Computed values

crystal; space group; case; functional; average nearest-neighbor outward relaxation at the defect site [Å]; maximum change in position of a host atom [Å]
Sr4Au3Bi; I4/mmm; neutral Au vacancy (8-fold site), 32-atom cell; r2SCAN; 0.058; 0.300
Pd5CuSe8; I-4m2; neutral Se vacancy (V_Se) (next to 1 Cu and 3 Pd), 28-atom cell; r2SCAN; 0.206; 0.740
Ca2Nb3O8; C2/m; neutral Ca vacancy (V_Ca), 26-atom cell; r2SCAN; 0.180; 0.528
Al2PAs; R-3m; neutral As-on-Al antisite (next to 6 As), 32-atom cell; r2SCAN; 0.041; 0.094